Simulation summary

NH3 on the (101) surface of α-cristobalite SiO2 carrying 4.9 OCH3 groups per nm² (coverage 0.61 per nm², intact) was studied in RPA+rSE@PBEsol//r2SCAN+rVV10 (remark: not checked against measurements; distant slab atoms move, so it may depend on the cell's size; at best metastable, as a reacted form is lower in r2SCAN+rVV10), where its binding energy to the surface (negative if bound) equals -0.29 eV.